Computed values

NiAl2O4 (I41/amd), Cu substituting for Al, 1 in 8
functional: DFT (r2SCAN)
remark: doubtful: it includes the strain energy of another functional's geometry
substitution energy: 5.16 eV

Pd-Cu-Sn compound Pd12CuSn3 (P4/mmm), Bi on the Sn site (site 1 of 2), 1 in 6
functional: hybrid DFT (HSE06)
DOS within ~0.4 eV of E_F: 0.454 states/eV per atom

Au-Cu-Ni-Sn compound AuCu2NiSn2 (C2/m)
functional: hybrid DFT (HSE06)
DOS within ~0.4 eV of E_F: 0.267 states/eV per atom

Li2HOCl (P4mm)
functional: SevenNet-l3i5+D3(BJ) (machine-learned potential)
polycrystalline shear modulus in the Voigt-Reuss-Hill approximation: 23.81 GPa
Hill Young's modulus E_H: 59.92 GPa
elastic stiffness c11: 79.60 GPa
elastic stiffness c12: 60.31 GPa
elastic stiffness c13: 24.56 GPa
elastic stiffness c33: 40.18 GPa